First-principles data

Ge8S3Te5 (space group Pm), Se substituting for Te (site 1 of 5), 1 in 10 / r2SCAN (remark: doubtful: it includes the strain energy of another functional's geometry) / energy of substitution -0.22 eV
FePt2Ni (space group P4/mmm), Ni-site W (WNi), sublattice concentration 1/8 / SOGGA (remark: doubtful: it includes the strain energy of another functional's geometry) / energy of substitution -0.13 eV
Cu2SnTe3 (space group Cm), Cu-site Cd (CdCu), sublattice concentration 1/10 / LDA (remark: doubtful: it includes the strain energy of another functional's geometry) / energy of substitution -0.03 eV
Sc3ZrGe2C2 (space group P3m1), Sc-site Hf (HfSc) (site 1 of 3), sublattice concentration 1/12 / r2SCAN / energy of substitution -0.41 eV
Nb4O5 (space group P4_2/nmc), O-site Se (SeO) (site 1 of 2), sublattice concentration 1/20 / HSE06 / energy of substitution 5.64 eV
Mg2Ti4CN (space group P-3m1), C-site P (PC), sublattice concentration 1/4 / vdW-DF-cx (remark: doubtful: it includes the strain energy of another functional's geometry) / energy of substitution 0.83 eV
In3Ga3As5Sb (space group Pmm2), In-site Zn (ZnIn) (next to 4 As), sublattice concentration 1/6 / r2SCAN (remark: doubtful) / energy of substitution 0.51 eV
Mg3Rh3Ge (space group R-3m), Mg-site Zn (ZnMg), sublattice concentration 1/12 / r2SCAN / energy of substitution 0.12 eV